formula	symmetry	case	method	remark	result
polar o-Hf$_{0.5}$Zr$_{0.5}$O$_2$ co-doped with cation-site Y (3.12%) and anion-site F (1.56%)	-	zero stress, one Zr$_{16}$Hf$_{15}$YO$_{63}$F special quasirandom structure (SQS)	LDA	-	mean static dielectric constant at fixed strain 22.6; clamped static relative permittivity along a (long axis) 19.9; static dielectric tensor component ε$_{22}$ at constant strain 24.7; low-frequency dielectric constant along [001], the polar axis, at constant strain 23.2
Pd2Al3	P-3m1	cleavage on the (11-20) plane, D513 structure, cut between atomic planes 2.11 Å apart, with Pd and Al outermost on both sides	r2SCAN	-	energy per unit area to pull the two half-crystals rigidly apart by 0.15 Å 0.094 J m-2; energy per unit area to pull the two half-crystals rigidly apart by 0.3 Å 0.315 J m-2; energy per unit area to pull the two half-crystals rigidly apart by 0.45 Å 0.600 J m-2; energy per unit area to pull the two half-crystals rigidly apart by 0.6 Å 0.909 J m-2; energy per unit area to pull the two half-crystals rigidly apart by 0.8 Å 1.312 J m-2; energy per unit area to pull the two half-crystals rigidly apart by 1.05 Å 1.758 J m-2
zincite (ZnO)	-	Fe interstitial defect ($\mathrm{Fe_{i}}$), charge state +3, 5 unpaired electrons, free-carrier scattering neglected, defect concentration 1 × 10²⁰ cm⁻³	PBEsol (partly with r2SCAN force constants) + T-matrix and Boltzmann transport	the same calculation in r2SCAN missed its lab check on dopants that give free carriers; the defect's scattering is probably a little low; leaves out scattering by the defect's spin or reorientation	average rate of phonon scattering by defects at 1.5 THz 30 ns⁻¹; average rate of phonon scattering by defects at 2 THz 140 ns⁻¹; average rate of phonon scattering by defects at 3 THz 120 ns⁻¹; average rate of phonon scattering by defects at 4 THz 130 ns⁻¹
polar orthorhombic (Pca21) HfO2 with Ba on 6.25% of the cation sites and Ta on 12.5% of the cation sites	-	stress-free, one quasi-random Hf26Ta4Ba2O64 cell, lowest unconstrained path found for polarization reversal in 32 formula units	LDA	not checked against measurements	polarisation switching barrier 24.0 meV per formula unit
Si(100)-(2×1), with one OH and one H on each dimer, and every OH on the same side of the row	-	C atom (in a molecule with no bond to the surface; bonded to 3 H and N; one of 6 alike) of intact adsorbed HfCp(NMe2)3, coverage 0.85 per nm²	PBEsol ΔSCF on r2SCAN+rVV10 geometries	its lab check passed, but had no case like this; the surface is metastable, as it has a lower form	C 1s core-level binding energy (CLBE, from the surface's pre-adsorption vacuum level, aligned to one measured peak) 290.34 eV
(Mg, Hf) co-doped layered hexagonal GaN with 8.33% Mg and 8.33% Hf on the cation sites, layers held flat	-	pinned to the wurtzite polymorph's (0001) surface mesh, biaxial in-plane strain of +2%, cation disorder from a single Ga$_{40}$Mg$_4$Hf$_4$N$_{48}$ SQS	r2SCAN+rVV10	the same calculation in HSE06 missed its lab check	calculated electronic band gap (counting any defect levels) 1.88 eV
clean (111) surface of palladium	-	Cl atom (bonded to 3 Pd of the surface; one of 2 alike) of reacted Si2Cl6 (split into Cl3Si (on Pd), 2 × Cl (on Pd) and ClSi (on Pd)), areal coverage of 0.95 per square nanometer	PBEsol ΔSCF on r2SCAN+rVV10 geometries	its lab check passed, but had no case like this; other products may be lower	Cl 2p3/2 BE (vs. E$_F$, one-point calibration to experiment) 198.03 eV
ZrO2	P42/nmc	(101) surface, tetragonal structure, 17.8 Å slab, cut between atomic planes 1.17 Å apart, with O outermost on both sides, reconstructed in a cell of 3.60 × 12.70 Å, for the O atom 0.30 Å below the outermost atom	r2SCAN	-	QTAIM atomic charge -1.35 e; minimum O-Zr distance 2.115 Å
the gas-phase protolysis SiH2I2 + CH3CH(CH3)OH → SiHI2OCH(CH3)2 + H2	-	-	transition-state theory with Eckart tunneling on ωB97M-V//ωB97X-D3(BJ)	this method missed its lab check on rates	base-10 logarithm of the limiting high-pressure rate constant k$_∞$ in cm³ molecule⁻¹ s⁻¹ at 100 °C -30.0; base-10 logarithm of the limiting high-pressure rate constant k$_∞$ in cm³ molecule⁻¹ s⁻¹ at 200 °C -27.1; base-10 logarithm of the limiting high-pressure rate constant k$_∞$ in cm³ molecule⁻¹ s⁻¹ at 300 °C -25.2; base-10 logarithm of the limiting high-pressure rate constant k$_∞$ in cm³ molecule⁻¹ s⁻¹ at 400 °C -23.7
amorphous mixed oxide of indium, gallium and zinc in the atomic proportions 3:1:1	-	H atom (neighbours In at 1.75 Å (which has 4 O), Zn at 1.99 Å (4 O); nearest O at 2.41 and 2.51 Å) at an O vacancy with one H 2.2 Å away (charge -1; as H on metal; the missing O was bonded to 4 In; the metals nearest to the vacant site are In at 1.8 Å, In at 2.0 Å, In at 2.4 Å, In at 2.6 Å and In at 3.7 Å)	r2SCAN	such values missed their lab check, which had only other elements; a learned potential made the glass; it may ionize in a larger cell; metals trap two of the electrons, and in HSE06 such forms are almost never as stable as charge +1	²H NMR quadrupolar coupling parameter C_Q 0.056 MHz; η$_Q$ 0.16
wurtzite AlN	P6$_3$mc, #186	Hf atom occupying an Al lattice site adjacent to a Hf atom occupying an Al lattice site ($\mathrm{Hf_{Al}}$–$\mathrm{Hf_{Al}}$), charge +1, spin 1/2, about Cs symmetry, nucleus: N with 3 Al at 1.88 to 1.89 Å and 1 Hf at 2.08 Å, 2.08 Å from the atom with the most spin, mean of 2 alike	DD-PBE0 on HSE06 geometries	-	¹⁴N Fermi contact hyperfine constant 7.67 MHz; axial part b of the ¹⁴N hyperfine interaction (A∥ = a$_{iso}$ + 2b) 1.47 MHz; ¹⁴N nuclear quadrupole coupling constant -0.94 MHz; Voronoi spin population of the atom 0.030 electrons
a 2-atom Pd cluster on bare Ge(100), with buckled dimers (p(2×2))	-	lowest form found, including any reaction with the surface	rev-vdW-DF2	the same calculation in r2SCAN+rVV10 missed its lab check; an atom lies within the surface; the lowest form lies wholly beneath the top layer; it reacts with the surface, and a lower structure may well be missing	binding energy per atom relative to isolated adatoms (positive = bound) -0.11 eV; E$_f$/atom, referenced to the bulk metal -0.01 eV; E$_{bind}$ per atom, free-atom reference (positive = stable) 4.03 eV